Simulation summary

LAK ΔSCF on r2SCAN geometries run on a-InGaZnO (In:Ga:Zn = 4:2:3), In atom (with a share of the trapped electrons; neighbours O at 2.20, 2.21, 2.33, 2.37 and 2.39 Å; nearest metal In at 3.18 Å; 2.86 Å from the defect) at interstitial H (charge -1; as a hydroxyl; nearest metals Zn at 2.5 Å, In at 2.7 Å, In at 2.7 Å, In at 2.9 Å and Ga at 3.1 Å) (remark: not checked against measurements; a learned potential made the glass; it may ionize in a larger cell; metals trap two of the electrons, and in HSE06 such forms are almost never as stable as charge +1; without the cell's charged background, about 0.2 eV higher per unit of positive charge) finished: In 3d XPS binding energy shift vs. the mean over In atoms in the defect-free film = -0.14 eV